DFT results

PBEsol run on ScRhIn5 (space group P4/mmm), neutral Rh vacancy, 28-atom cell, from the pure elements finished: E_f = 1.58 eV
PBEsol run on alpha-dicobalt silicide finished: magnetic moment per atom = 0.14 μB/atom